Simulation summary

MACE-MPA-0 (machine-learned potential) gives MgTi4O8 (R-3m) (+1.6% biaxial strain in the (0001) plane) a cell volume per atom of 12 Å3/atom. PBE predicts that ZrTi3Si4 (Pmm2) has a unit-cell edge length a of 3.684 angstrom, a b of 7.496 angstrom, a unit-cell parameter c of 4.573 angstrom, a mass density of 4.565 g/cc and a mean NN distance of 2.622 angstrom. GW (G0W0@PBE) predicts that InAlP2 (P-4m2) (-1% biaxial strain in the (001) plane) has a calculated bandgap energy of 2.0 eV. When Al0.5In0.5P (alloy, F-43m) is measured, the smallest direct gap is 2.61 eV (film, 6e+17 carriers per cm³, p-type cladding layer in laser structure, photoreflectance). r2SCAN predicts that ZnTe2O5 (Pbcn) has a polycrystalline transverse sound velocity of 2.377 km/s and a Debye temperature derived from elastic moduli of 323.1 K. LDA predicts that Ba4BiSb (I4mm) (-2.4% biaxial strain in the (001) plane) has a cell volume per atom of 39 Å3/atom. PET-OMAD-S (machine-learned potential) gives WMoGe2Si2 (Cm) (remark: without LO-TO splitting) a maximum zone-center phonon frequency (no LO-TO splitting) of 365 cm-1. PET-OMAD-S+D3(BJ) (machine-learned potential) predicts that HgZnS2 (P3m1) has an elastic tensor component C44 of 18.78 GPa. PBEsol+SOC gives rock-salt CsCl (ε_biax = -2% in the (001) plane) an E(ε) − E(0) of 4.826 meV/atom and an average of the two in-plane principal stresses (tension taken as positive) of -0.902 GPa.